{"formula": "Cr3W3Pt2", "sg": "R32", "xc": "r²SCAN", "electronic density of states near the Fermi level (within about 0.4 eV) [states/eV per atom]": 0.785, "near-EF spin polarization [%]": 6.98, "maximum local spin moment [μ_B]": 1.790}